Pt2Au3 (I4/mmm); DFT (PBEsol); incompressibility: 215 GPa
Mn3SnGe2 (P6/mmm); DFT (PBEsol); incompressibility: 143 GPa